| Crystal | Space group | Theory | net magnetic moment μ [μ_B/atom] |
|---|---|---|---|
| orthorhombic BaNb8O14 | Pbam, #55 | r2SCAN | 0.00 |